Simulation summary

r²SCAN predicts that SrZnP₂ (Pnma, orthorhombic) has a reflectance at a wavelength of 450 nm of 34 %, a reflectance at a wavelength of 550 nm of 32 %, a reflectance at a wavelength of 633 nm of 31 % and a reflectance at a wavelength of 650 nm of 30 %.

r²SCAN gives La21Fe8C12Bi7 (Fm-3m) a ⟨V_Bader⟩(La) of 24.8 Å3, a ⟨V_Bader⟩(Fe) of 14.2 Å3, a ⟨V_Bader⟩(C) of 15.4 Å3 and a ⟨V_Bader⟩(Bi) of 47.9 Å3.

r²SCAN predicts that alpha-Bi₂B₈O₁₅ has a hole mass 2° off the bc-plane normal of 0.82 m_0 and an effective hole mass along a direction tilted 2° from the c axis of 4.2 m_0.

r²SCAN predicts that Cs₂K₂Cd₃O₅ (P-1, triclinic) has a ⟨V_Bader⟩(Cs) of 34.2 Å3, a ⟨V_Bader⟩(K) of 18.6 Å3, a ⟨V_Bader⟩(Cd) of 18.2 Å3 and a ⟨V_Bader⟩(O) of 16.8 Å3.

r²SCAN predicts that the 155Gd Mössbauer spectrum of orthorhombic Gd₂TiO₅ has a mean IS (vs. SmPd₃ source) of 0.53 mm/s.

r2SCAN+U shifted to the HSE06 gap predicts that Ba₂CoInO₅ (P2₁, monoclinic) has a n(0) of 2.01, an optical dielectric constant of 4.04, a refractive index at 589 nm of 2.08, an optical birefringence (λ → ∞) of 0.046, a Δn at 589 nm of 0.051 and a νd of 17.

r2SCAN+rVV10 gives InGaSeS (P3m1, trigonal) an energy separation between the two highest valence bands of 0.46 eV.

r2SCAN + SOC gives C₂H₆PONSCl₂ (P-1, triclinic) a valence-band spin splitting of 0.00 meV, a valence-band spin-splitting constant of 0.00 eV Å, a conduction band spin-splitting energy of 0.00 meV and a coefficient α of the linear-in-k spin splitting in the conduction band of 0.00 eV Å.

r²SCAN gives V₅Ru₃ (Cmmm, orthorhombic) a formation enthalpy of -0.37 eV per atom.

r²SCAN gives Hf₄Ni₃Pd (Pmm2, orthorhombic) a L* (CIELAB colour) of 77, an a* value of 0.00, a CIE b* of 3 and a chroma in the CIE L*a*b* colour space of 3.

r2SCAN+U gives CoO₂ (Pbcn, orthorhombic) a Fermi-level DOS projected onto Co 3d orbitals (per eV per Co atom) of 0.13 and a Fermi-level DOS projected onto O 2p orbitals (per eV per O atom) of 0.10.

r2SCAN + SOC gives K₃YU₂O₉ (P-3m1, trigonal) a valence-band spin splitting of 0.00 meV, a valence-band spin-splitting constant of 0.00 eV Å, a conduction band spin-splitting energy of 0.00 meV and a coefficient α of the linear-in-k spin splitting in the conduction band of 0.00 eV Å.

r²SCAN gives SrIn₄Ga₂ (Cmmm, orthorhombic) a 5s orbital population per In atom (occupied states) of 1.2, a DOS-weighted average of E − EF over occupied In 5s states of -5.10 eV, a 5p orbital population per In atom (occupied states) of 1.9, a DOS-weighted average of E − EF over occupied In 5p states of -3.72 eV, a 4s orbital population per Ga atom (occupied states) of 1.2 and a DOS-weighted average of E − EF over occupied Ga 4s states of -6.38 eV.

r2SCAN+rVV10 gives NaTl₂YBr₆ (P2₁/c, monoclinic) a shortest Y–Br bond length of 2.78 Å, a shortest Na–Br bond length of 2.88 Å and a shortest Tl–Br bond length of 3.27 Å.

r²SCAN gives Tm₃Pt₂Ga₉ (Immm, orthorhombic) (remark: 4f levels left out) a calculated Eg^SOC of 0.00 eV.

r²SCAN gives Y₃NiSi₃ (Imm2, orthorhombic) a plasma frequency ωp of 2.49 eV, an rms electron group velocity at EF of 3.03 ×10⁵ m/s, a figure of merit ρ0λ of 25.3 ×10⁻¹⁶ Ω m², a plasma frequency along the direction where it is lowest of 1.79 eV, a highest plasma frequency ωp in any direction of 3.06 eV and an electrical resistivity times electron mean free path (ρ·λ) for transport along the best axis of 17.4 ×10⁻¹⁶ Ω m².

r²SCAN predicts that La₃Ag₄Sn₂Ge₂ (Immm, orthorhombic) has a formation enthalpy of -0.65 eV per atom.

r²SCAN predicts that Y₂PtAs₂ (P6₃mc, hexagonal) has a volume-specific absorption cross-section σ_abs/V of a small sphere in H₂O (400–700 nm) of 14 μm²/μm³ and a volume-specific absorption cross-section σ_abs/V of a small sphere in H₂O (700–1350 nm) of 3.5 μm²/μm³.

r²SCAN predicts that CaSc2S3 (P-3m1) has an electric field gradient Vzz at Ca of -0.62 ×10²¹ V/m², an electric field gradient asymmetry η at the calcium nucleus of 0.00, a Ca quadrupolar coupling constant CQ (absolute value) of 0.610 MHz, a maximum calcium nuclear quadrupole resonance (NQR) frequency of 0.131 MHz, an electric field gradient Vzz at Sc of 0.14 ×10²¹ V/m² and an electric field gradient asymmetry η at the scandium nucleus of 0.00.

r²SCAN predicts that Y4Ag3Au (P4/mmm) has a L* (CIELAB colour) of 70, an a* value of 7, a CIE b* of 11 and a chroma in the CIE L*a*b* colour space of 13.

r2SCAN+rVV10 shifted to the HSE06 gap predicts that RbMgCd₃Sb₃ (Pmm2, orthorhombic) has a n(0) of 3.48, an optical dielectric constant of 12.1, a refractive index at 589 nm of 4.52, an optical birefringence (λ → ∞) of 0.133, a Δn at 589 nm of 0.192 and a lowest photon energy with direct absorption coefficient α_dir ≥ 1 μm⁻¹ of 1.37 eV.

r2SCAN+rVV10 shifted to the HSE06 gap predicts that RbCuHfSe₃ (P2₁/m, monoclinic) has a n(0) of 2.61, an optical dielectric constant of 6.80, a refractive index at 589 nm of 2.96, an optical birefringence (λ → ∞) of 0.323, a Δn at 589 nm of 0.572 and a lowest photon energy with direct absorption coefficient α_dir ≥ 1 μm⁻¹ of 1.90 eV.

r²SCAN predicts that Pt₇Ag₄ (C2/m, monoclinic) has a L* (CIELAB colour) of 87, an a* value of 1, a CIE b* of 6 and a chroma in the CIE L*a*b* colour space of 6.

r²SCAN gives Sr3Au8Al3 (C2/m) a shortest Au–Al bond length of 2.53 Å and a shortest Sr–Au bond length of 3.04 Å.

r2SCAN+rVV10 predicts that SrCaRhZn (R3m, rhombohedral) has a C11 of 73.0 GPa, a C12 of 41.9 GPa, a C13 of 13.5 GPa, a C33 of 29.4 GPa, a C44 of 7.1 GPa and a C14 of 2.4 GPa.

r²SCAN predicts that Sc₂RuCu (P4/mmm, tetragonal) has a density of electronic states at εF of 0.60 per eV per atom.

r²SCAN gives CaMg₂Cu₄ (I4/mcm, tetragonal) (remark: elastically unstable) a calculated density of 4.72 g cm⁻³.

r2SCAN+U gives AlVWO₆ (P-31c, trigonal) a formation enthalpy of -2.56 eV per atom.

r²SCAN gives MnPtZn₂ (I4/mmm, tetragonal) (remark: metallic, and in good metals electrons carry most of the heat) a ratio of bulk modulus to shear modulus of 2.37, a longitudinal wave velocity of 4.51 km s⁻¹, a shear sound velocity of 2.35 km s⁻¹, a vm of 2.62 km s⁻¹, a Debye temperature θD of 323 K and a minimum lattice thermal conductivity κ_min of 0.87 W m⁻¹ K⁻¹.

r2SCAN+rVV10 gives Na₄BiH (C2/m, monoclinic) a calculated direct gap Eg^dir of 1.36 eV and a calculated Eg^SOC of 0.79 eV.

r2SCAN+rVV10 gives Cs₃Ag₂I₂Br₃ (I4/mmm, tetragonal) a shortest Ag–Br bond length of 2.63 Å, a shortest Ag–I bond length of 2.93 Å and a shortest Cs–Br bond length of 3.41 Å.

r²SCAN predicts that Y₅Si₂B₈ (P4/mbm, tetragonal) has a L* (CIELAB colour) of 72, an a* value of 0.00, a CIE b* of 4 and a chroma in the CIE L*a*b* colour space of 4.